Computed values

Sr$_4$CrMoO$_8$ (space group C2/m)
functional: r2SCAN+U
net magnetic moment: 0.00 μB per atom

Ba3Fe2IrO9 (space group P-3m1)
functional: r2SCAN+U
net magnetic moment: 0.00 μB per atom

Cs$_2$PuI$_6$ (space group Fm-3m)
functional: r2SCAN+U
net magnetic moment: 0.00 μB per atom

Ni$_{14}$GeSb (space group P4/mmm)
functional: r2SCAN meta-GGA
net magnetic moment: 0.00 μB per atom

PuSn3 (space group Pm-3m)
functional: r2SCAN meta-GGA
net magnetic moment: 0.00 μB per atom

LaCo4Ga (space group P-6m2)
functional: r2SCAN meta-GGA
net magnetic moment: 0.93 μB per atom

Na$_3$Tl$_2$NiO$_6$ (space group C2/m)
functional: r2SCAN+U
net magnetic moment: 0.00 μB per atom

Ti$_3$Te (space group I-4)
functional: r2SCAN meta-GGA
net magnetic moment: 0.04 μB per atom

Rb$_3$Li$_2$HgF$_8$ (space group P-3m1)
functional: r2SCAN meta-GGA
net magnetic moment: 0.07 μB per atom

MgRuF$_6$ (space group R-3)
functional: r2SCAN meta-GGA
net magnetic moment: 0.00 μB per atom

Mn$_3$Rh$_4$Ga (space group I4/mmm)
functional: r2SCAN meta-GGA
net magnetic moment: 0.00 μB per atom

K$_3$Pu$_3$TeS$_8$ (space group R-3m)
functional: r2SCAN+rVV10
net magnetic moment: 1.00 μB per atom

CrTaMoO6 (space group C2/c)
functional: r2SCAN+U
net magnetic moment: 0.56 μB per atom

Na$_2$SrNpBr$_8$ (space group P2/m)
functional: r2SCAN+U
net magnetic moment: 0.00 μB per atom

Ti$_3$Co$_5$B$_2$ (space group P4/mbm)
functional: r2SCAN meta-GGA
net magnetic moment: 0.00 μB per atom

Sr$_2$MnPt$_3$Ge$_4$ (space group P-4m2)
functional: r2SCAN meta-GGA
net magnetic moment: 0.36 μB per atom

Ba8PdZn2 (space group C2/m)
functional: r2SCAN+rVV10
net magnetic moment: 0.00 μB per atom

Ac$_2$PuH$_8$ (space group Immm)
functional: r2SCAN meta-GGA
net magnetic moment: 0.00 μB per atom

Li$_2$Co$_3$MnO$_8$ (space group C2/m)
functional: r2SCAN+U
net magnetic moment: 0.00 μB per atom

NiFeSe$_4$ (space group P2$_1$/c)
functional: r2SCAN meta-GGA
net magnetic moment: 0.00 μB per atom

SrCo$_2$Si$_2$ (space group Fddd)
functional: r2SCAN meta-GGA
net magnetic moment: 0.00 μB per atom

Hf$_3$FeAl$_3$Si$_2$ (space group P-62m)
functional: r2SCAN meta-GGA
net magnetic moment: 0.00 μB per atom

Pb$_2$MgReO$_6$ (space group Fm-3m)
functional: r2SCAN meta-GGA
net magnetic moment: 0.10 μB per atom

C$_{18}$H$_{22}$CoN$_4$O$_{16}$ (space group P-1)
functional: r2SCAN+rVV10
net magnetic moment: 0.05 μB per atom